First-principles data

| crystal | symmetry | case | functional | remark | result |
|---|---|---|---|---|---|
| otherwise adsorbate-free Ge(001)-(2×1) | - | reaction H* + H* → H2(g) (recombinative desorption) at the two atoms of one dimer (Ge-H and Sn-H), 2.56 nm² surface cell | r2SCAN+rVV10 | not checked against measurements; the surface rearranged as it relaxed | overall reaction energy, products separated 0.86 eV; surface reaction energy excluding product desorption 0.79 eV; desorption energy of the gaseous product 0.07 eV |
| electron-impact ion-pair formation from gas-phase LaFCl2 giving LaCl2⁺ and F⁻ | - | - | B2GP-PLYP-D3(BJ)//ωB97X-D3(BJ) | not checked against measurements | thermochemical threshold at 0 K 9.27 eV |
| alpha-aluminum oxide | #167 | cobalt-for-aluminum substitution | r2SCAN with HSE06 band edges | less sure for a partly filled d or f shell; the host's gap may be too narrow; this method missed its lab check | (+/0) defect level above the top of the valence band 1.61 eV; (+/0) defect level below the bottom of the conduction band 6.50 eV; (0/−) defect level above the top of the valence band 3.98 eV; (0/−) defect level below the bottom of the conduction band 4.13 eV; (−/2−) defect level above the top of the valence band 6.76 eV; (−/2−) defect level below the bottom of the conduction band 1.35 eV |
| AlN(0001) with 3/4 ML NH2 and 1/4 ML NH3 on the top-layer Al atoms | - | bis(ethylbenzene)molybdenum adsorbed, 1.00 nm² supercell | transition-state theory on optB88-vdW//r2SCAN+rVV10 | not checked against measurements; a structure isn't fully relaxed; the polar slab has an unscreened field | activation energy of non-dissociative desorption at 250 °C (Arrhenius) 1.05 eV; log10(k_des/s⁻¹) for molecular desorption at 150 °C 5.4; log10(k_des/s⁻¹) for molecular desorption at 250 °C 7.8; log10(k_des/s⁻¹) for molecular desorption at 350 °C 9.4; log10(k_des/s⁻¹) for molecular desorption at 450 °C 10.5 |
| gas-phase reaction Sn(NH2)2 → Sn(NH2) + NH2 | - | - | PBE0-D3(BJ) | not checked against measurements | bond dissociation enthalpy (BDE) at 298 K 307.7 kJ/mol; molar reaction entropy Δ_rS_m at 298 K and 1 bar 145 J/(mol K) |
| gaseous SnClI3⁺ | - | doublet, cation of: chlorotriiodotin | ωB97X-D3(BJ) | - | internuclear separation R(Sn–Cl) 2.253 Å; shortest central atom–ligand distance d(Sn–I) 2.557 Å; largest Sn–I separation between centre and ligand 2.671 Å; minimum Cl-Sn-I angle 111 deg; maximum Cl-Sn-I angle 118 deg; I-Sn-I bond angle (min.) 74 deg |
| Zr4CuP | P4/mcc | r2SCAN structure | HSE06 + Boltzmann transport with a constant relaxation time | the same calculation in r2SCAN missed its lab check on Hall coefficients for a constant mean free path | ordinary Hall coefficient R0 at 295 K in a weak field parallel to a (negative for electron-like carriers) 0.953 ×10⁻¹⁰ m³/C; initial slope dρ_H/dB of the ordinary Hall resistivity at 295 K for B ∥ c (negative if electron-like) 1.05 ×10⁻¹⁰ m³/C; directionally averaged low-field Hall coefficient R0 at T = 295 K 0.984 ×10⁻¹⁰ m³/C |
| tetragonal molybdenum disilicide (MoSi2) | #139 | neutral vacancy on the molybdenum sublattice | RPBE on r2SCAN geometries | not checked against measurements; may not be converged with the cell's size | E_f (bulk Mo reference) 3.58 eV |
| second intermediate in the aqueous cleavage of the Si-N bond of SiF-NH at a corner of the cage Si4(NH)6, whose other corners bear H (a cluster model of silicon nitride) by HF2⁻ | - | 3 further explicit waters, etchant at 1 mol/L, associative path; at this point: adduct | B3LYP-D4/C-PCM | - | Si–N(leaving group) distance 2.053 Å |
| gaseous Li(dmp) | - | dmp: 3-dimethylaminopropyl | PBE0-D3(BJ) | - | central-atom-to-ligand Li-C distance 1.990 Å; central-atom-to-ligand Li-N distance 2.013 Å; intrinsic atomic orbital (IAO) charge of the central Li atom 0.76 e; net Bader charge on the Li center 0.88 e |
| amorphous In-Ga-O with In:Ga = 1:5 | - | Ga atom (neighbours O at 1.81, 1.85, 1.90 and 2.00 Å; nearest metal Ga at 2.98 Å; 2.03 Å from the defect) at an O vacancy (charge +1; the missing O was bonded to 1 In and 2 Ga; nearest metals Ga at 1.8 Å, Ga at 2.0 Å, In at 2.1 Å, Ga at 3.6 Å and Ga at 3.6 Å) | DFT (r2SCAN) | not checked against measurements; a learned potential made the glass; this method's Ga and In couplings were 30 to 70% too small in two measured radicals; the isotropic part lacks core polarization; this form is never the stable one in HSE06 | A_iso(⁶⁹Ga) 66.7 MHz; smallest-magnitude ⁶⁹Ga A-tensor principal value 59.0 MHz; gallium-69 principal hyperfine parameter A of intermediate magnitude 60.6 MHz; principal ⁶⁹Ga HFCC (largest in magnitude) 80.7 MHz |
| amorphous Ga-Zn-O with Ga:Zn = 1:2 | - | Zn atom (bonded to 4 O; 3.17 Å from the defect) at interstitial H (charge -1; as a hydroxyl; nearest metals Ga at 2.3 Å, Zn at 2.3 Å, Zn at 2.4 Å, Zn at 2.6 Å and Zn at 2.7 Å) | DFT (r2SCAN) | such values missed their lab check; a learned potential made the glass; metals trap two of the electrons, and in HSE06 such forms are almost never as stable as charge +1; includes a lasting rearrangement of the glass; the sign means little, as η is near 1 | ⁶⁷Zn quadrupole coupling constant (C_Q) 17.3 MHz; ηQ 0.94 |